DFT results

formula & symmetry & case & theory & remark & site energy (0.3 Å from the fault's middle towards the cation face, in cubic stacking) [eV] & site energy (2.2 Å from the fault's middle towards the anion face, in cubic stacking) [eV] \\
\hline
SiC & No. 186 & Te substituting for Si at the (0001) stacking fault, (4,1) in Zhdanov notation,, 4H, Zhdanov symbol read toward the Si-face, q = 0, referenced to its hexagonal site in bulk & HSE06 on r2SCAN geometries (VASP) & not checked against measurements & -0.256 & -0.293 \\